Calculated properties

Calculations on U2PtC2 (I4/mmm) with GGA-PBEsol yield a near-Fermi-level density of states (DOS, window half-width ≈ 0.2 eV) of 1.770 states/eV per atom, a spin polarization ratio near the Fermi energy of 65.64 % and a max. atomic spin moment ms of 0.865 Bohr magnetons. With LDA, we obtain for ilmenite-type ZnSnO3 (R-3) (+1% uniaxial strain along [0001]) an average electron effective mass of 0.18 m_0. Calculations on Cl5 Mo1 Na2 O1 (I4mm) with HLE17 yield a magnetic moment of 0.11 Bohr magnetons per atom. With vdW-DF-cx, we obtain for C6H12O6Re2S2 (P-1) (under 4 GPa pressure) a computed smallest direct gap of 1.934 eV.